Si6O9N2 (R-3c) by r2SCAN+rVV10 => volume 12.8 Å³/atom
Na2AuP (Cmcm), temperature: 600, bands: hse06, carriers: electrons, doping: 19 by r2SCAN's bands fitted to HSE06's (with spin-orbit coupling) => band gap of the bands used, in HSE06 with spin-orbit coupling 0.68 eV
Ge4Se3S (P-1) by HSE => calculated least direct gap 1.47 eV
Ta2WSi6 (112) (I4/mmm) by r2SCAN+rVV10 => surface energy 2.77 J/m2
MgTe (21-30) (P6_3/mmc) by r2SCAN+rVV10 => surface energy 0.56 J/m2
Ba4Si4C3 (130) (P2_1) by r²SCAN => surface energy 0.47 J/m2
CdZnSb4 (P4_1), temperature: 600, bands: hse06, carriers: electrons, doping: 19 by AMSET without the carriers' screening of phonons (r2SCAN's bands fitted to HSE06's, with spin-orbit coupling) => rate at which polar phonons scatter electrons in the pure crystal at 600 K 16.1 per ps, Seebeck coefficient with 10¹⁹ electrons per cm³ at 600 K by AMSET -407 μV/K
Si3H4 (P3) by HSE => calculated least direct gap 2.87 eV
BaNbO2N (P4mm) by r2SCANh => net magnetic moment 0.00 μB/atom
MoS4 (Cccm) by r2SCAN+rVV10 => net magnetic moment 0.00 μB/atom
Ni6Zr7S14 (P3), start: r²SCAN, carriers: electrons by G0W0@r2SCAN, with spin-orbit coupling where it matters, averaged at 300 K, over all directions => mean electron mass by G0W0 1.22 mₑ
Cs7NbBi2Sb2 (Pmn2_1) by r2SCAN+rVV10 => bulk modulus 12 GPa
SrAc2Si2O8 (R-3m) by r2SCAN+rVV10 => density 6.88 g/cm³, energy above competing phases 35 meV/atom
Pd3AuSb6Te2 (R-3) by r²SCAN => shear modulus 36 GPa, Young's modulus 95 GPa
ThRu3C (Pm-3m) by Meep, on r2SCAN+rVV10 => wire-grid extinction ratio at 365 nm 41.6 dB, wire-grid transmittance at 365 nm 60 %
AlCl3 (R-3c) by r²SCAN => net magnetic moment 0.00 μB/atom
RbNb3Se3 (P2_1/m), wavelength: 633, thickness: 10 by r²SCAN => redness a* -7, yellowness b* -2, chroma C* 7, share of sunlight that a flat surface absorbs 64 %, transmittance of daylight through a film 10 nm thick 43 %, width of the hyperbolic range of photon energy 0.31 eV
Al2SiO5 (I4_1/amd) by r²SCAN => electronic permittivity by r2SCAN 2.80
Ti2SeS (P-6m2) by r²SCAN => shear modulus 97 GPa, Young's modulus 234 GPa
CaCuP (P63/mmc), (10-12) surface by r2SCAN+rVV10 => work function 3.23 eV
CoFeAu2O4 (R-3m) by r2SCAN+U => largest atomic moment 3.96 μB, magnetisation 0.00 T, lead of parallel spins over the best other order -8 meV per magnetic atom
CaUF6 (P31m) by r2SCAN+U => formation energy -4.08 eV/atom
MgCoB4 (Cmmm) by r²SCAN => bulk modulus 210 GPa
CrB2 (10-14) (R-3m), no spin by GGA-PBEsol => work function 5.03 eV; vs experimental value: CrB2 (P6/mmm): work function 3.18 eV (extrapolated to 0 K from linear high-temperature dependence)